Calculations on cubic Os$_{2}$SnTi (space group Fm$\bar{3}$m, No. 225) with DFT (r2SCAN) (remark: without LO-TO splitting) yield a highest-frequency Γ mode without LO–TO splitting of 228 cm-1. With r²SCAN+rVV10, we obtain for orthorhombic Ni$_{2}$Se (space group Cmcm, No. 63) a near-Fermi-level density of states (DOS, window half-width ≈ 0.2 eV) of 1.044 states/eV per atom.